Calculated properties

When Ge₂COS (space group #9) (-0.75% biaxial strain in the (001) plane) is calculated with DFT (PBEsol), the mean electron effective mass is 0.37 m_e.
We ran GLLB-SC on 2H-tungsten diselenide and found that its mean electron effective mass is 0.46 m_e.
When Mg₂PCl (space group #160) is calculated with PBE+D3 (remark: doubtful: the gap is so narrow that the bands may be inverted), the mean electron effective mass is 0.18 m_e.
We ran DFT (PBEsol) on lead indium niobate (space group #38) (remark: doubtful) and found that its mean electron effective mass is 0.89 m_e.
When tungsten disulphide (space group #194) (+2.4% biaxial strain in the (0001) plane) is calculated with MS2, the mean electron effective mass is 0.43 m_e.
We ran DFT (PBEsol) on LaCuSTe (space group #14) (+1.5% biaxial strain in the (010) plane, other dimensions held) and found that its mean electron effective mass is 0.28 m_e.
When Sc₃InAlN₅ (space group #8) (+3.6% biaxial strain in the (100) plane) is calculated with DFT (PBEsol), the mean electron effective mass is 0.51 m_e.
We ran GLLB-SC on TiSi2C3 (space group Cmc21) and found that its mean electron effective mass is 0.59 m_e.
When Ba2ZrSnO6 (space group Fm-3m) (on the lattice of Ba2TiSnO6) is calculated with DFT (PBE), the mean electron effective mass is 1.16 m_e.
When Al₇As₄Sb₃ (space group #160) is calculated with DFT (PBE), the mean electron effective mass is 0.09 m_e.
When SnSiO4 (space group P2) (-2% uniaxial strain along [010]) is calculated with DFT (PBEsol), the mean electron effective mass is 0.45 m_e.
We ran rev-vdW-DF2 on InBN2 (space group Pmmn) and found that its mean electron effective mass is 0.23 m_e.